Calculations on H interstitial close to the Si(001)/Si₄O₅N₂ interface (d = 8.2 Å into Si from interface 2, 2-fold Si coordination for q = +1, 1-fold for q = -1) with r²SCAN (remark: one site in one model; a metastable level in HSE06; the same calculation in HSE06 missed its lab check) yield a Fermi energy relative to the Si VBM at which charge states +1 and 0 are equally stable of 0.59 eV and a Fermi energy relative to the Si VBM at which charge states 0 and -1 are equally stable of 0.61 eV.